Calculated properties

MACE-MPA-0 (machine-learned potential) run on Fe₃GaZn₂ (space group P4/mmm, No. 123) (remark: doubtful: the cell is unstable against strain in DFT) finished: C11 = 88.14 GPa, C12 = 160.6 GPa, C13 = 122.1 GPa, C33 = 207.3 GPa, C44 = 94.94 GPa
SevenNet-l3i5 (machine-learned potential) run on NbGeAs (space group P4/nmm, No. 129) finished: formation energy = -0.46 eV per atom
DFT (r2SCAN) run on SnGe₃S₄ (space group Pmmm, No. 47) finished: average DOS within approximately ±0.2 eV of the Fermi level = 0.022 states/eV per atom
PET-MAD-S 1.6+D3(BJ) (machine-learned potential) run on SrSnV₂O₈ (space group P3̄m1, No. 164) finished: V/N = 15.3 Å^3/atom